Computed values

HSE06 predicts that Cs2F6GaRb (No. 225) has a theoretical electronic band gap of 8.51 eV. WC gives ZnTa2O6 (C2) (remark: doubtful) an electron effective mass m* of 1.00 m₀. PBEsol predicts that NaCsTa2S4 (P-3m1) has a V/N of 19.4 A^3/atom. HSE06 predicts that O2Sr (No. 15) (-2.25% biaxial (001) strain at constant perpendicular cell length) has a theoretical E_g (direct) of 5.570 eV. HSE06 predicts that CaS3Sn (No. 62) has a theoretical electronic band gap of 1.54 eV. In experiments on CaS3Sn (orthorhombic, Pnma), the band gap is 1.72 eV (film). r2SCAN predicts that AlGeIn3O8 (No. 8) (cell parameters taken from AlGa3GeO8) has a low-frequency dielectric constant of 11.6. HSE06 gives AuCoSe2 (No. 194) (remark: doubtful) a theoretical E_g (direct) of 1.860 eV. PBEsol predicts that C3NbSiTa (No. 156) (cell parameters taken from TaCrSiC3) (remark: without LO-TO splitting) has a highest Γ-point phonon frequency of 839 cm-1. optB86b-vdW predicts that wurtzite CdSe (-1.5% biaxial (0001) strain at constant perpendicular cell length) has a strain energy per atom of 5.168 meV/atom and an avg. in-plane stress (+ = tension) of -1.743 GPa. PBEsol predicts that Al3Rh (No. 194) has a second-order elastic constant C33 of 312.9 GPa, a second-order elastic constant C44 of 52.83 GPa, a Poisson's ratio (Voigt–Reuss–Hill average) of 0.328, a longitudinal sound velocity v_l (polycrystalline) of 6.591 km s⁻¹, a shear sound speed (polycrystalline) of 3.337 km s⁻¹ and a Θ_D (elastic) of 450.4 K. PBEsol predicts that BaNiZn (No. 187) has a Θ_D (elastic) of 197.7 K. PET-OMAD-S (machine-learned potential) predicts that BeNaP (No. 129) has a ΔE_f of -0.46 eV per atom.